Simulation summary

With PBEsol+DMFT, we obtain for Ni$_{3}$Pt(100) in I4/mmm (slab thickness = 5.4 Å) a largest lasting moment of a d shell in the paramagnet of 0.829 μB, a largest instantaneous moment of a d shell of 1.071 μB and a mass enhancement of the quasiparticles of 4.491.
Calculations on Ir$_{2}$Fe in C2/m with PBEsol+DMFT (remark: not the ground state) yield a largest lasting moment of a d shell in the paramagnet of 1.661 μB, a largest instantaneous moment of a d shell of 2.367 μB and a mass enhancement of the quasiparticles of 2.521.
Calculations on Co$_{3}$Mo in I4/mmm with PBEsol+DMFT yield a largest lasting moment of a d shell in the paramagnet of 0.509 μB and a largest instantaneous moment of a d shell of 1.765 μB.
Calculations on ZrTi2PdNi3P4 in Pm with PBEsol+DMFT yield a largest lasting moment of a d shell in the paramagnet of 0.077 μB, a largest instantaneous moment of a d shell of 1.607 μB and a mass enhancement of the quasiparticles of 1.167.
Calculations on a Zn$_{\mathrm{Au}}$ center in Au$_{2}$CoSc$_{3}$ in P4/mmm (12.5% Zn substitution) with PBEsol+DMFT yield a largest lasting moment of a d shell in the paramagnet of 0.347 μB and a largest instantaneous moment of a d shell of 1.471 μB.
Calculations on an In$_{\mathrm{Ga}}$ center (2-fold site) in Ga$_{5}$Fe in I4/mcm (on 1 of 20 sublattice sites) with PBEsol+DMFT yield a largest lasting moment of a d shell in the paramagnet of 0.729 μB and a largest instantaneous moment of a d shell of 1.820 μB.
With PBEsol+DMFT, we obtain for a Co$_{\mathrm{Fe}}$ center in Heusler Fe$_{2}$MnSi (on 1 of 16 sublattice sites) a largest lasting moment of a d shell in the paramagnet of 2.763 μB and a largest instantaneous moment of a d shell of 3.086 μB.
With PBEsol+DMFT, we obtain for a V$_{\mathrm{Ga}}^{×}$ center (next to 6 Ga, 4 Hf and 2 Mo) in Ga$_{5}$MoHf$_{2}$ in I4/mmm (32 atoms/cell) a largest lasting moment of a d shell in the paramagnet of 0.160 μB and a largest instantaneous moment of a d shell of 1.741 μB.